- magnesium manganese selenide (Mg2MnSe3) (space group No. 44), (100) face, 8.4 Å film: LDA (remark: not the ground state; doubtful: it includes the strain energy of another functional's geometry) surface energy γ 0.60 J/m2